Crystal; Space group; Theory; Result
CdPt; P4/mmm, tetragonal; r²SCAN; "ρ 15.01 g/cm³; energy above the convex hull of competing phases -56 meV per atom; E_coh 3.77 eV per atom; electronic density of states at the Fermi level N(E_F) 0.26 per eV per atom"
orthorhombic barium disilicide; Pnma, orthorhombic; HSE; total magnetic moment per atom 0.00 μB per atom